AM05 predicts that the PtCuSb (110) surface (space group #216) (12.9 Å film) has a mean density of states in a window of roughly ±0.2 eV centred on E_F of 0.472 states/eV per atom.
r2SCAN+SOC predicts that the (110) surface of CaLa2Pt2PdSn3 (space group Amm2) (7.9 Å film) (remark: doubtful) has a mean density of states in a window of roughly ±0.2 eV centred on E_F of 0.496 states/eV per atom.
r2SCAN+D3(BJ)-ATM predicts that the OsRb2F6 (111) surface (space group #225) (14.9 Å film) (remark: doubtful: the run may have ended in a false, metastable or unconverged electronic or spin state) has a mean density of states in a window of roughly ±0.2 eV centred on E_F of 0.420 states/eV per atom and a spin polarization around the Fermi energy of -100 %.
In experiments on Ru2USi2 (I4/mmm), the ordered moment is 0.03 μB (CeCu2Si2 type, for U). PBEsol gives Ru2USi2 (space group #139) (remark: not the ground state) a mean density of states in a window of roughly ±0.2 eV centred on E_F of 1.180 states/eV per atom, a spin polarization around the Fermi energy of 52.07 % and a maximum spin magnetic moment on a single atom of 1.531 μ_B.
PBEsol gives a thin film exposing the (11-20) face of Y3C2 (about 7 Å thick, with Lu for the outermost Y) a mean density of states in a window of roughly ±0.2 eV centred on E_F of 0.403 states/eV per atom.
HSE06 gives the Al5Ag3 (010) surface (space group #8) (7.3 Å film) a mean density of states in a window of roughly ±0.2 eV centred on E_F of 0.332 states/eV per atom.
r2SCAN gives Co2WSi2 (space group I4/mmm) a mean density of states in a window of roughly ±0.2 eV centred on E_F of 0.663 states/eV per atom.
PBEsol+D3 predicts that tin monoarsenide (SnAs) (space group #160) has a mean density of states in a window of roughly ±0.2 eV centred on E_F of 0.076 states/eV per atom.
LDA gives the (110) surface of Y4AgIn (space group P4/mmm) (7.5 Å film) a mean density of states in a window of roughly ±0.2 eV centred on E_F of 1.130 states/eV per atom.
HISS predicts that a nanosheet of Sn2NbS4Se2 (space group #12) (3 layers) has a mean density of states in a window of roughly ±0.2 eV centred on E_F of 0.140 states/eV per atom.
r2SCAN gives the Cr2YbSi2 (100) surface (space group #139) (3.7 Å film) (remark: 4f moments left out) a mean density of states in a window of roughly ±0.2 eV centred on E_F of 0.412 states/eV per atom, a spin polarization around the Fermi energy of 69.99 % and a maximum spin magnetic moment on a single atom of 3.706 μ_B.
HLE17 gives the Pb2Lu (101) surface (space group #139) (10.9 Å film) (remark: doubtful) a mean density of states in a window of roughly ±0.2 eV centred on E_F of 0.753 states/eV per atom.
SOGGA predicts that MgPdGa (space group P-62m) has a mean density of states in a window of roughly ±0.2 eV centred on E_F of 0.359 states/eV per atom.
PBEsol predicts that NiPt3Ta (space group #15) has a mean density of states in a window of roughly ±0.2 eV centred on E_F of 0.882 states/eV per atom, a shear modulus (VRH average) of 104.8 GPa, a Young's modulus E in the Hill approximation of 279.2 GPa, a Poisson's ratio (Voigt–Reuss–Hill average) of 0.332, a speed of sound (longitudinal, polycrystalline) of 4.696 km s⁻¹ and a S-wave velocity of the polycrystalline material of 2.356 km s⁻¹.
HSE06 predicts that the ordered Ta0.6Nb0.4W (110) surface (space group #10) (4.7 Å film) has a mean density of states in a window of roughly ±0.2 eV centred on E_F of 0.622 states/eV per atom.
rev-vdW-DF2 gives AgPd4 (space group #71) a mean density of states in a window of roughly ±0.2 eV centred on E_F of 1.735 states/eV per atom.
r2SCAN+SOC gives Ir2Mg4GeSi (space group #187) a mean density of states in a window of roughly ±0.2 eV centred on E_F of 0.257 states/eV per atom.
PBEsol gives the Zn2Au2LaMg (10-10) surface (space group #164) (15.5 Å film) a mean density of states in a window of roughly ±0.2 eV centred on E_F of 0.617 states/eV per atom.
PBEsol gives a thin film exposing the (111) face of Tl3Sr (about 8 Å thick, with La for the outermost Sr) (remark: doubtful: the k-mesh, or the interpolation on it, may be too coarse) a mean density of states in a window of roughly ±0.2 eV centred on E_F of 0.747 states/eV per atom.
PBEsol predicts that a thin film exposing the (100) face of RhTiSi (about 12 Å thick) has a mean density of states in a window of roughly ±0.2 eV centred on E_F of 0.746 states/eV per atom.
r2SCAN predicts that a (001) film of CaPdIn2 (about 8 Å thick, with Al for the outermost In) (remark: doubtful) has a mean density of states in a window of roughly ±0.2 eV centred on E_F of 0.503 states/eV per atom.
r2SCAN+rVV10+SOC predicts that AgSr8 (space group #139) has a mean density of states in a window of roughly ±0.2 eV centred on E_F of 1.046 states/eV per atom.
BEEF-vdW gives the MoTaN2 (11-20) surface (space group #187) (4.3 Å film) a mean density of states in a window of roughly ±0.2 eV centred on E_F of 0.568 states/eV per atom.
PBEsol+SOC predicts that Fe6SiGe2 (space group P-62m) has a mean density of states in a window of roughly ±0.2 eV centred on E_F of 0.662 states/eV per atom, a maximum spin magnetic moment on a single atom of 2.251 μ_B and a maximum absolute site-resolved orbital moment m_orb of 0.061 μ_B.